Calculated properties

We ran DFT (PBEsol) on Ga8N5P3 (space group P3m1) (remark: doubtful: it includes the strain energy of another functional's geometry) and found that its formation energy is -0.25 eV/atom. Experiment gives CuInSe2 (I-42d) a formation enthalpy of -200 kJ/mol, or -0.52 eV/atom. We ran MACE-MPA-0 (machine-learned potential) on chalcopyrite CuInSe₂ (space group I-42d, tetragonal) and found that its formation energy is -0.45 eV/atom. When GeSiCSn (space group Pmm2, orthorhombic) is calculated with DFT (PBEsol), the formation energy is 0.42 eV/atom. When sodium indium oxide (NaInO) (space group F-43m, cubic) is calculated with r2SCAN+D3(BJ) (remark: doubtful: it includes the strain energy of another functional's geometry), the formation energy is -0.70 eV/atom. We ran DFT (PBE) on intermetallic AgCuNiSn (space group Pmm2, orthorhombic) (remark: doubtful: it includes the strain energy of another functional's geometry) and found that its formation energy is 0.01 eV/atom. When KNbO₂S (space group P4mm, tetragonal) is calculated with LAK (remark: doubtful: it includes the strain energy of another functional's geometry), the formation energy is -2.35 eV/atom. We ran DFT (PBEsol) on ordered SnS₀.₅Se₀.₅ (space group R-3m, rhombohedral) and found that its formation energy is -0.45 eV/atom. We ran PET-OMat-S+D3(BJ) (machine-learned potential) on ScAsSe₂Te (space group R3m, rhombohedral) and found that its formation energy is -0.74 eV/atom. We ran PBEsol+D3 on In3GaSe4 (space group P3m1) (remark: doubtful: it includes the strain energy of another functional's geometry) and found that its formation energy is -0.49 eV/atom. When ordered Na₀.₅Li₀.₅CuSe (space group P4mm, tetragonal) is calculated with DFT-LDA, the formation energy is -0.63 eV/atom. We ran DFT-LDA on BaSnS2 (space group P21/c) and found that its formation energy is -1.40 eV/atom. When Sc2TeSe (space group P3m1) is calculated with DFT-LDA, the formation energy is -1.33 eV/atom. We ran DFT (PBEsol) on Sr2TiZrO6 (space group P4/mmm) and found that its formation energy is -3.31 eV/atom. When ordered W₀.₇₅Mo₀.₂₅Ge₀.₂₅Si₁.₇₅ (space group Amm2, orthorhombic) is calculated with DFT (PBE), the formation energy is -0.32 eV/atom. When WRu (space group Imma) is calculated with LDA+SOC (remark: doubtful: it includes the strain energy of another functional's geometry), the formation energy is 0.11 eV/atom. When orthorhombic perovskite RbNbO₃ is calculated with DFT (PBEsol), the formation energy is -2.58 eV/atom. When Nb₅MoC₃B₃ (space group P3m1, trigonal) is calculated with DFT (PBE), the formation energy is -0.46 eV/atom. When InAlAsBi (space group R3m, rhombohedral) is calculated with DFT (PBE), the formation energy is -0.12 eV/atom. We ran DFT (PBE) on MnCoNi6 (space group C2/m) and found that its formation energy is -0.04 eV/atom. We ran r2SCAN meta-GGA on HgZnTe2 (space group P3m1) (remark: doubtful: it includes the strain energy of another functional's geometry) and found that its formation energy is -0.35 eV/atom. We ran LAK on RuWCN (space group P6₃mc, hexagonal) (remark: doubtful: it includes the strain energy of another functional's geometry) and found that its formation energy is 0.26 eV/atom. We ran rev-vdW-DF2 on RhCu5Al2 (space group R-3m) and found that its formation energy is -0.21 eV/atom. When RuNi3Si4 (space group Pm) is calculated with DFT-LDA (remark: doubtful: it includes the strain energy of another functional's geometry), the formation energy is -0.61 eV/atom. When intermetallic InSn (space group P6₃/mmc, hexagonal) is calculated with revPBE (remark: doubtful: it includes the strain energy of another functional's geometry), the formation energy is 0.15 eV/atom. We ran DFT (PBEsol) on intermetallic Fe₇Ni (space group Cmmm, orthorhombic) and found that its formation energy is 0.03 eV/atom. We ran rev-vdW-DF2 on AlBNP (space group P3m1, trigonal) and found that its formation energy is -0.40 eV/atom. We ran DFT (PBEsol) on ordered PbHf₀.₅Ti₀.₅O₃ (space group P4/mmm, tetragonal) (started as P4/mmm) and found that its formation energy is -2.52 eV/atom. We ran PBE+D3(BJ) on In₆TeSe₂S₃ (space group Cm, monoclinic) and found that its formation energy is -0.49 eV/atom. We ran r2SCAN meta-GGA on intermetallic NiCu₇In₄ (space group P-3m1, trigonal) and found that its formation energy is 0.02 eV/atom. We ran PET-MAD-S 1.6 (machine-learned potential) on Sn2SbI (space group P4/mmm) and found that its formation energy is 0.01 eV/atom. We ran r2SCAN meta-GGA on TaNbIr2 (space group P4/mmm) (remark: doubtful: it includes the strain energy of another functional's geometry) and found that its formation energy is -0.60 eV/atom. When lanthanum lutetium sulfide (LaLuS₃) (space group C2/m, monoclinic) is calculated with DFT (PBEsol), the formation energy is -2.02 eV/atom.